First-principles data

r2SCAN+rVV10 shifted to the HSE06 gap gives TiThBa2S6 in C2/m a computed offset of the absorption onset above the band gap of 0.28 eV, a direct absorption onset at α = 10 μm⁻¹ of 2.26 eV, a linear absorption coefficient (direct transitions, 589 nm) of 2.9 per μm and a photovoltaic efficiency limit of a 0.5 μm film from direct optical transitions of 21.2 %. r2SCAN shifted to the HSE06 gap predicts that Cu4Y4K2Se9 in C2/m has a computed offset of the absorption onset above the band gap of 1.03 eV, a direct absorption onset at α = 10 μm⁻¹ of 3.00 eV, a linear absorption coefficient (direct transitions, 589 nm) of 0.53 per μm and a photovoltaic efficiency limit of a 0.5 μm film from direct optical transitions of 10.8 %. r2SCAN+rVV10 shifted to the HSE06 gap predicts that LaCaAsSe in R3m has a computed offset of the absorption onset above the band gap of 0.49 eV, a direct absorption onset at α = 10 μm⁻¹ of 2.03 eV, a linear absorption coefficient (direct transitions, 589 nm) of 13 per μm and a photovoltaic efficiency limit of a 0.5 μm film from direct optical transitions of 17.9 %. r2SCAN shifted to the HSE06 gap + SOC gives Lu2PoS2 in Immm a computed offset of the absorption onset above the band gap of 0.52 eV, a direct absorption onset at α = 10 μm⁻¹ of 2.33 eV, a linear absorption coefficient (direct transitions, 589 nm) of 0.00 per μm and a photovoltaic efficiency limit of a 0.5 μm film from direct optical transitions of 13.4 %. r2SCAN+rVV10 shifted to the HSE06 gap gives SnZnSbP in Cc a computed offset of the absorption onset above the band gap of 0.18 eV, a direct absorption onset at α = 10 μm⁻¹ of 1.85 eV, a linear absorption coefficient (direct transitions, 589 nm) of 24 per μm and a photovoltaic efficiency limit of a 0.5 μm film from direct optical transitions of 26.6 %. r2SCAN shifted to the HSE06 gap + SOC predicts that Ba6Bi3Sb in P21/c has a computed offset of the absorption onset above the band gap of 0.25 eV, a direct absorption onset at α = 10 μm⁻¹ of 1.51 eV, a linear absorption coefficient (direct transitions, 589 nm) of 30 per μm and a photovoltaic efficiency limit of a 0.5 μm film from direct optical transitions of 22.5 %. r2SCAN shifted to the HSE06 gap predicts that NpCe4S10 in I4/m has a computed offset of the absorption onset above the band gap of 0.09 eV, a direct absorption onset at α = 10 μm⁻¹ of 1.97 eV, a linear absorption coefficient (direct transitions, 589 nm) of 30 per μm and a photovoltaic efficiency limit of a 0.5 μm film from direct optical transitions of 25.4 %. r2SCAN+rVV10 shifted to the HSE06 gap gives NbCuK2S4 in Fddd a computed offset of the absorption onset above the band gap of 0.38 eV, a direct absorption onset at α = 10 μm⁻¹ of 3.28 eV, a linear absorption coefficient (direct transitions, 589 nm) of 0.00 per μm and a photovoltaic efficiency limit of a 0.5 μm film from direct optical transitions of 6.1 %. r2SCAN shifted to the HSE06 gap predicts that TiCu2Se3 in C2/m has a computed offset of the absorption onset above the band gap of 0.18 eV, a direct absorption onset at α = 10 μm⁻¹ of 1.32 eV, a linear absorption coefficient (direct transitions, 589 nm) of 33 per μm and a photovoltaic efficiency limit of a 0.5 μm film from direct optical transitions of 23.8 %. r2SCAN+rVV10 shifted to the HSE06 gap predicts that AuTlK2Cl6 in P-1 has a computed offset of the absorption onset above the band gap of 0.53 eV, a direct absorption onset at α = 10 μm⁻¹ of 1.85 eV, a linear absorption coefficient (direct transitions, 589 nm) of 22 per μm and a photovoltaic efficiency limit of a 0.5 μm film from direct optical transitions of 17.3 %. r2SCAN+rVV10 shifted to the HSE06 gap gives BeCsAs in C2/m a computed offset of the absorption onset above the band gap of 0.48 eV, a direct absorption onset at α = 10 μm⁻¹ of 2.78 eV, a linear absorption coefficient (direct transitions, 589 nm) of 0.00 per μm and a photovoltaic efficiency limit of a 0.5 μm film from direct optical transitions of 9.3 %. r2SCAN shifted to the HSE06 gap gives Ag6SeSF2 in P1 a computed offset of the absorption onset above the band gap of 0.61 eV, a direct absorption onset at α = 10 μm⁻¹ of 2.48 eV, a linear absorption coefficient (direct transitions, 589 nm) of 3.7 per μm and a photovoltaic efficiency limit of a 0.5 μm film from direct optical transitions of 14.9 %. r2SCAN+rVV10 shifted to the HSE06 gap gives BiSrRaI in R3m a computed offset of the absorption onset above the band gap of 0.03 eV, a direct absorption onset at α = 10 μm⁻¹ of 1.90 eV, a linear absorption coefficient (direct transitions, 589 nm) of 14 per μm and a photovoltaic efficiency limit of a 0.5 μm film from direct optical transitions of 30.9 %. r2SCAN shifted to the HSE06 gap predicts that SnAgYS3 in Pnma has a computed offset of the absorption onset above the band gap of 0.18 eV, a direct absorption onset at α = 10 μm⁻¹ of 2.84 eV, a linear absorption coefficient (direct transitions, 589 nm) of 0.00 per μm and a photovoltaic efficiency limit of a 0.5 μm film from direct optical transitions of 12.6 %. r2SCAN+U+rVV10 shifted to the HSE06 gap gives VPbRbCl6 in P312 a computed offset of the absorption onset above the band gap of 0.02 eV, a direct absorption onset at α = 10 μm⁻¹ of 3.54 eV, a linear absorption coefficient (direct transitions, 589 nm) of 0.00 per μm and a photovoltaic efficiency limit of a 0.5 μm film from direct optical transitions of 8.7 %. r2SCAN+U+rVV10 shifted to the HSE06 gap gives Fe2K2Br7 in P-1 a computed offset of the absorption onset above the band gap of 0.70 eV, a direct absorption onset at α = 10 μm⁻¹ of 3.24 eV, a linear absorption coefficient (direct transitions, 589 nm) of 0.00 per μm and a photovoltaic efficiency limit of a 0.5 μm film from direct optical transitions of 5.6 %. r2SCAN shifted to the HSE06 gap + SOC predicts that NpK5S6 in C2/m has a computed offset of the absorption onset above the band gap of 0.04 eV, a direct absorption onset at α = 10 μm⁻¹ of 2.41 eV, a linear absorption coefficient (direct transitions, 589 nm) of 0.34 per μm and a photovoltaic efficiency limit of a 0.5 μm film from direct optical transitions of 23.8 %. r2SCAN+rVV10 shifted to the HSE06 gap gives Rb3K3Se4S2 in P-62m a computed offset of the absorption onset above the band gap of 2.21 eV, a direct absorption onset at α = 10 μm⁻¹ of 4.66 eV, a linear absorption coefficient (direct transitions, 589 nm) of 0.00 per μm and a photovoltaic efficiency limit of a 0.5 μm film from direct optical transitions of 6.5 %. r2SCAN+rVV10 shifted to the HSE06 gap predicts that PuAuRbSe3 in Cmcm has a computed offset of the absorption onset above the band gap of 0.38 eV, a direct absorption onset at α = 10 μm⁻¹ of 1.36 eV and a photovoltaic efficiency limit of a 0.5 μm film from direct optical transitions of 12.4 %. r2SCAN+rVV10 shifted to the HSE06 gap predicts that Ca2PI in R-3m has a computed offset of the absorption onset above the band gap of 0.33 eV, a direct absorption onset at α = 10 μm⁻¹ of 2.99 eV, a linear absorption coefficient (direct transitions, 589 nm) of 0.00 per μm and a photovoltaic efficiency limit of a 0.5 μm film from direct optical transitions of 7.6 %. r2SCAN+rVV10 shifted to the HSE06 gap gives C5H5N5O2 in P-1 a computed offset of the absorption onset above the band gap of 0.04 eV, a direct absorption onset at α = 10 μm⁻¹ of 2.59 eV, a linear absorption coefficient (direct transitions, 589 nm) of 0.00 per μm and a photovoltaic efficiency limit of a 0.5 μm film from direct optical transitions of 12.4 %. r2SCAN+rVV10 shifted to the HSE06 gap gives CeBa2S4 in Pbam a computed offset of the absorption onset above the band gap of 0.18 eV, a direct absorption onset at α = 10 μm⁻¹ of 2.81 eV, a linear absorption coefficient (direct transitions, 589 nm) of 0.00 per μm and a photovoltaic efficiency limit of a 0.5 μm film from direct optical transitions of 11.8 %. r2SCAN+rVV10 shifted to the HSE06 gap gives InScMgTe3 in Cmcm a computed offset of the absorption onset above the band gap of 0.57 eV, a direct absorption onset at α = 10 μm⁻¹ of 2.23 eV, a linear absorption coefficient (direct transitions, 589 nm) of 3.2 per μm and a photovoltaic efficiency limit of a 0.5 μm film from direct optical transitions of 17.1 %. r2SCAN shifted to the HSE06 gap gives SrCa2SnH2 in Cmcm a computed offset of the absorption onset above the band gap of 0.74 eV, a direct absorption onset at α = 10 μm⁻¹ of 1.48 eV, a linear absorption coefficient (direct transitions, 589 nm) of 55 per μm and a photovoltaic efficiency limit of a 0.5 μm film from direct optical transitions of 7.2 %.